V₂Si₄O₁₁ (P-1, No. 2) by Boltzmann equation in r2SCAN+U → off-diagonal share of the phonon thermal conductivity at 300 K in an r2SCAN+U BTE calculation 19.00 %, r2SCAN+U BTE mode-averaged phonon linewidth normalized by frequency at 300 K 2.60 %
Cu₂NiO₃ (Pmmn, No. 59) by Boltzmann equation in r2SCAN+U → off-diagonal share of the phonon thermal conductivity at 300 K in an r2SCAN+U BTE calculation 1.84 %, r2SCAN+U BTE mode-averaged phonon linewidth normalized by frequency at 300 K 1.56 %